When orthorhombic AgOsO3 in Pnma is calculated with r²SCAN, the maximum on-site magnetic moment is 1.02 μB, the μ_0M_s is 0.00 T and the energy gain of the FM state over the most stable alternative spin configuration is -177 meV per magnetic atom.